[PBE] Pd(100)|MgO|NiO|MgO at +1.7% strain: Φ = 3.33 eV, E_ord = 164 meV, film force per width F/w = -12.6 N/m, separation work = 0.880 J m-2